At the DFT-r2SCAN level, W₃CuS₄ (space group #2) (without spin polarization) shows a ρ of 9.01 g/cm³, a cohesion energy of 5.45 eV per atom and a density of states at the Fermi energy of 0.613 per eV per atom.
At the r2SCAN+rVV10 level, CuBaN (space group #139) shows a ρ of 5.90 g/cm³, a cohesion energy of 4.23 eV per atom and a density of states at the Fermi energy of 0.20 per eV per atom.
According to r2SCAN+rVV10, Ag₈Pt₁₇Ge₃ (space group #155) has a ρ of 16.76 g/cm³, an energy above the convex hull of competing phases of 52 meV per atom, a cohesion energy of 5.18 eV per atom and a density of states at the Fermi energy of 0.58 per eV per atom.
At the DFT-r2SCAN level, GdRbO₂ (space group #166) shows a ρ of 6.44 g/cm³, an energy above the convex hull of competing phases of -113 meV per atom and a cohesion energy of 5.48 eV per atom.
According to r2SCAN+rVV10, Sn₄HgTh (space group #123) has a ρ of 9.50 g/cm³, an energy above the convex hull of competing phases of 72 meV per atom, a cohesion energy of 3.74 eV per atom and a density of states at the Fermi energy of 0.44 per eV per atom.
At the DFT-r2SCAN level, Pt₂Mg₂U (space group #139) shows a ρ of 11.87 g/cm³, an energy above the convex hull of competing phases of 78 meV per atom, a cohesion energy of 4.75 eV per atom and a density of states at the Fermi energy of 0.59 per eV per atom.
At the DFT-PBE level, NbYN₂ (space group #166) shows a ρ of 7.06 g/cm³, an energy above the convex hull of competing phases of 54 meV per atom, a cohesion energy of 6.80 eV per atom and a density of states at the Fermi energy of 0.39 per eV per atom.
According to DFT-r2SCAN, GaScTeO₆ (space group #149) has a ρ of 5.58 g/cm³, an energy above the convex hull of competing phases of 24 meV per atom and a cohesion energy of 5.07 eV per atom.
According to DFT-r2SCAN, Al₄Cs₆O₉ (space group #166) has a ρ of 4.74 g/cm³, an energy above the convex hull of competing phases of 11 meV per atom and a cohesion energy of 4.83 eV per atom.
According to DFT-r2SCAN, inverse perovskite Ba3PbO (space group Pm-3m) has a ρ of 6.38 g/cm³, an energy above the convex hull of competing phases of -55 meV per atom, a cohesion energy of 3.96 eV per atom and a density of states at the Fermi energy of 0.02 per eV per atom.
According to DFT-r2SCAN, AlNaGe₃O₈ (space group #8) has a ρ of 4.92 g/cm³, an energy above the convex hull of competing phases of 12 meV per atom and a cohesion energy of 5.14 eV per atom.
According to r2SCAN+rVV10, Rb3TaS4 (space group I-43m) has a ρ of 3.71 g/cm³, an energy above the convex hull of competing phases of 54 meV per atom and a cohesion energy of 4.34 eV per atom.
At the DFT-PBE level, RhLa (space group #194) shows a ρ of 7.99 g/cm³, an energy above the convex hull of competing phases of -66 meV per atom, a cohesion energy of 5.72 eV per atom and a density of states at the Fermi energy of 0.34 per eV per atom.
At the DFT-r2SCAN level, VNaN₂ (space group #122) shows a ρ of 3.15 g/cm³, an energy above the convex hull of competing phases of -52 meV per atom and a cohesion energy of 4.74 eV per atom.
At the DFT-r2SCAN level, aluminum arsenate (AlAsO₄) (space group #155) shows a ρ of 2.64 g/cm³, an energy above the convex hull of competing phases of 103 meV per atom and a cohesion energy of 5.04 eV per atom. Experiment gives AlAsO4 (P3121) a density of 3.25 g/cm³.
According to r2SCAN+rVV10, PtKGe₂As (space group #107) has a ρ of 7.30 g/cm³, a cohesion energy of 4.03 eV per atom and a density of states at the Fermi energy of 0.38 per eV per atom.